## Ti$_{3}$O$_{2}$ (R-3c, #167), (10-11) surface, 8.4 Å thin film
PBE results
remark: doubtful: it includes the strain energy of another functional's geometry
surface energy per unit area: 1.7 J/m2

## ScAlO$_{3}$ (R3c, #161), (11-20) surface, 7.6 Å thin film
PBE results
remark: doubtful: it includes the strain energy of another functional's geometry
surface energy per unit area: 1.5 J/m2

## Ba$_{2}$PtAuAs$_{2}$ (P-6m2, #187), (11-20) surface, 4.4 Å thin film
PET-MAD-S 1.6 (machine-learned potential) results
surface energy per unit area: 0.7 J/m2

## TiTaSi$_{4}$ (Amm2, #38), (010) surface, 3.5 Å thin film
PBE results
remark: doubtful: it includes the strain energy of another functional's geometry
surface energy per unit area: 2.0 J/m2

## SiO2 (Pna21), (100) surface, 10.2 Å film
LDA results
remark: doubtful: it includes the strain energy of another functional's geometry
surface energy per unit area: 2.3 J/m2
observed: SiO2 (amorphous): mean surface energy = 0.259 J/m² (296 K, surface enthalpy, dried precipitated silica gel, heat of solution calorimetry)

## ordered PbTe$_{0.5}$S$_{0.5}$ (R-3m, #166), (11-20) surface, 8.7 Å thin film
PBEsol results
surface energy per unit area: 0.3 J/m2

## GeSiCSn (P3m1, #156), (11-20) surface, 7.4 Å thin film
PBE results
surface energy per unit area: 0.8 J/m2

## SrCdGeTe4 (P-42m), (100) surface, 4.2 Å film
PBE results
surface energy per unit area: 0.2 J/m2

## ordered Sn$_{0.2}$Ge$_{0.8}$Se$_{0.2}$Te$_{0.8}$ (R3m, #160), (11-20) surface, 4.2 Å thin film
PBE results
remark: doubtful: it includes the strain energy of another functional's geometry
surface energy per unit area: 0.2 J/m2

## RuCo$_{2}$ (P-3m1, #164), (0001) surface, 12.2 Å thin film
LDA results
remark: not the ground state; doubtful: it includes the strain energy of another functional's geometry
surface energy per unit area: 3.0 J/m2

## MoSi2-type Ti$_{2}$Zn (I4/mmm, #139), (110) surface, 6.4 Å thin film
MACE-MPA-0 (machine-learned potential) results
surface energy per unit area: 1.6 J/m2

## WSBr (F-43m, #216), (001) surface, 5.0 Å thin film
PBE results
surface energy per unit area: 0.3 J/m2